DFT results

SOGGA gives TiSn2TaSe5S3 (Pm) (remark: doubtful: it includes the strain energy of another functional's geometry) an energy of mixing from TiSn2TaS8 and TiSn2TaSe8 in the P2/m structure of -2.924 meV/atom.